surface reaction Al(acac)(ads) → Al(ads) + acac(ads) on Rh(111), acac: acetylacetonate by optB88-vdW//rev-vdW-DF2 (remark: this method puts whole depositions too far uphill) → reaction energy (each species adsorbed separately) 1.41 eV